Computed values

β-BiI in C2/m, neutral I vacancy (site 2 of 2), 24-atom cell by r2SCAN+D3(BJ) → average outward breathing displacement of the defect's nearest neighbours -0.279 Å, maximum host-atom displacement 0.354 Å
Sc₄Ag₂InAl in R3̄m, neutral antisite silver on the scandium sublattice (next to 4 Ag, 3 Al, 1 In and 6 Sc), 32 atoms/cell by r²SCAN → average outward breathing displacement of the defect's nearest neighbours -0.037 Å, maximum host-atom displacement 0.249 Å
CaCr₂B₆ in Immm, neutral vacant chromium site, 27 atoms/cell by r²SCAN → average outward breathing displacement of the defect's nearest neighbours -0.024 Å, maximum host-atom displacement 0.062 Å
Mg₂ScAu₄Al in R3̄m, neutral antisite gold on the aluminum sublattice, 32 atoms/cell by r²SCAN → average outward breathing displacement of the defect's nearest neighbours 0.154 Å, maximum host-atom displacement 0.191 Å
Ti₁₀PdSb₅ in C2, neutral vacant titanium site (6-fold site), 32 atoms/cell by r²SCAN → average outward breathing displacement of the defect's nearest neighbours -0.119 Å, maximum host-atom displacement 0.184 Å
WTlOBr₄ in C2/m, neutral vacant bromine site (site 1 of 2), 28 atoms/cell by r2SCAN+rVV10 → average outward breathing displacement of the defect's nearest neighbours 0.369 Å, maximum host-atom displacement 0.370 Å
Ta2MoSi2C5 in P3m1, neutral C-on-Mo antisite, 40-atom cell by r²SCAN → average outward breathing displacement of the defect's nearest neighbours -0.418 Å, maximum host-atom displacement 0.585 Å
PtPdNi₃ in C2/m, neutral antisite palladium on the nickel sublattice (next to 10 Ni and 2 Pt), 30 atoms/cell by r²SCAN → average outward breathing displacement of the defect's nearest neighbours 0.052 Å, maximum host-atom displacement 0.105 Å
Sn₅Ge₉Si₂ in Cm, neutral vacant tin site (site 2 of 5), 48 atoms/cell by r²SCAN → average outward breathing displacement of the defect's nearest neighbours -0.573 Å, maximum host-atom displacement 0.593 Å
Y₃Pd₂Si₃ in P2₁/m, neutral vacant silicon site (4-fold site), 32 atoms/cell by r²SCAN → average outward breathing displacement of the defect's nearest neighbours 0.112 Å, maximum host-atom displacement 0.188 Å
C in Fd-3m, neutral C vacancy, 54-atom cell by r²SCAN → average outward breathing displacement of the defect's nearest neighbours 0.122 Å, maximum host-atom displacement 0.122 Å
V2CSi in P63/mmc, neutral Si-on-V antisite, 32-atom cell by r²SCAN → average outward breathing displacement of the defect's nearest neighbours -0.024 Å, maximum host-atom displacement 0.077 Å
SnGe₄Si₇ in P3m1, neutral antisite tin on the silicon sublattice (site 5 of 7), 36 atoms/cell by r²SCAN → average outward breathing displacement of the defect's nearest neighbours 0.174 Å, maximum host-atom displacement 0.221 Å
Ta₃Nb₃AsP₅ in P1, neutral vacant tantalum site (next to 2 As and 4 P), 48 atoms/cell by r²SCAN → average outward breathing displacement of the defect's nearest neighbours -0.033 Å, maximum host-atom displacement 0.108 Å
SnSi5C4Ge2 in Pmm2, neutral C vacancy (site 1 of 4), 48-atom cell by r²SCAN → average outward breathing displacement of the defect's nearest neighbours -0.282 Å, maximum host-atom displacement 1.840 Å
W3VS7Te in P3m1, neutral S vacancy (site 4 of 7), 36-atom cell by r2SCAN+D3(BJ) → average outward breathing displacement of the defect's nearest neighbours -0.026 Å, maximum host-atom displacement 0.037 Å